Simulation summary

C_i near the nitrided SiO₂/4H-SiC(112̄0) interface (0.9 Å into the 4H-SiC from interface 2, bonded to 1 O at charge +2, bonded to 1 N + 3 Si at charge -2) was studied in HSE (remark: one site in one model), where its net spin moment (charge state -2) equals 0.00 μB, its length of the C atom's shortest bond, to N (charge state -2) equals 1.496 Å and its intrinsic atomic orbital (IAO) charge of the C atom (charge state -2) equals -0.74 e.